Task: estimate the HSE06 on r2SCAN+rVV10 geometries result for Al,F-codoped polar orthorhombic ZrO2 (Pca2₁) with Al on 6.25% of cation sites and F on 3.12% of anion sites (fully relaxed, single Zr30Al2O62F2 SQS) (remark: not checked against measurements).
Answer: calculated Eg (counting any defect levels) 5.57 eV

Task: estimate the hybrid DFT (HSE06) result for wurtzite AlN with Mg on 12.5% of the cation sites and Zr on 12.5% of the cation sites, with the dopants filling adjacent basal planes in turn (stress-free, Al36Mg6Zr6N48 cell) (remark: this method missed its lab check).
Answer: calculated Eg (counting any defect levels) 3.29 eV

Task: estimate the HSE06 on r2SCAN+rVV10 geometries result for tetragonal (P42/nmc) HfO2 with Y on 6.25% of the cation sites and compensating vacancies on 1.56% of the O sites (clamped to the polar phase's (001) plane at 0% biaxial strain, in its own lowest orientation, one quasi-random Hf30Y2O63 cell) (remark: not checked against measurements; the tetragonal cell is distorted, and is tetragonal only on average).
Answer: calculated Eg (counting any defect levels) 6.05 eV

Q: What does HSE06 on r2SCAN+rVV10 geometries give for polar orthorhombic (Pca21) Hf0.5Zr0.5O2 with Y on 18.8% of the cation sites and compensating vacancies on 4.69% of the O sites (stress-free, one quasi-random Hf13Zr13Y6O61 cell) (remark: not checked against measurements; the polar phase is strongly distorted; a more distorted form of the stress-free polar phase is lower)?
A: The calculated Eg (counting any defect levels) is 5.35 eV.

Q: What does HSE06 on r2SCAN+rVV10 geometries give for the 4-formula-unit SrTiO3 perovskite supercell with 1 Ba substituted for Sr ((001) film at +2% biaxial strain, space group Pmm2) (remark: not checked against measurements; functionals give different space groups; for one orientation of the dopants)?
A: The calculated Eg is 3.68 eV.

Task: estimate the r2SCAN+rVV10 result for a rutile TiO2 supercell (16 formula units) containing 1 oxygen vacancy and 2 Al substituting for Ti (epitaxial (100) film at a biaxial strain of +2%, most stable of the arrangements tested, P1 structure) (remark: not checked against measurements; the rutile cell can't hold a distortion that may lower it).
Answer: calculated Eg 2.41 eV

Q: What does DD-PBE0 on r2SCAN+rVV10 geometries give for perovskite-phase CaTiO3 with Y occupying 4 of the Ca sites and Al occupying 4 of the Ti sites in 8 formula units (single SQS, zero stress, space group P1) (remark: not checked against measurements)?
A: The calculated Eg is 4.63 eV.

Q: What does HSE06 on r2SCAN+rVV10 geometries give for HfO2 in the tetragonal P42/nmc phase (in-plane cell vectors of the polar phase's (101) plane scaled by 0% biaxial strain, own orientation of lowest energy) (remark: not checked against measurements)?
A: The calculated Eg is 6.36 eV.